Computed values

We ran HSE06 on Rb4NaF6 (space group R-3c) and found that its maximum magnitude of the atomic-sphere moment μ(F) is 0.17 μ_B.